Simulation summary

Q: What does r²SCAN give for $\mathrm{Cu_{Pt}}$ in Pt in Fm$\bar{3}$m (1 of 27 replaced)?
A: The a-axis lattice constant is 3.930 angstrom, the average nearest-neighbor distance at the 12-coordinate dopant site is 2.743 angstrom and the relative change in volume per atom is -0.778 %.

Task: estimate the MACE-MPA-0 (machine-learned potential) result for ZrFe$_6$Si$_6$ in P6/mmm (remark: not the ground state).
Answer: modulus of rigidity (Hill average) 100.3 GPa, Hill Young's modulus E$_H$ 250.2 GPa, single-crystal elastic constant C11 305.5 GPa, single-crystal elastic constant C12 116.3 GPa, single-crystal elastic constant C13 66.94 GPa and single-crystal elastic constant C33 370.6 GPa

Q: What does LDA give for N substituting for O (4-fold site) in SrNbO3 in C2/m (1 in 18)?
A: The a-axis lattice constant is 7.906 angstrom, the b lattice parameter is 7.929 angstrom, the lattice constant c is 4.011 angstrom, the average nearest-neighbor distance at the 2-coordinate dopant site is 1.953 angstrom and the relative change in volume per atom is 0.118 %.

Q: What does GGA-PBEsol give for Cd4ZnS5 in Cm?
A: The average distance d$_{avg}$ from S to the 4 nearest atoms is 2.480 angstrom.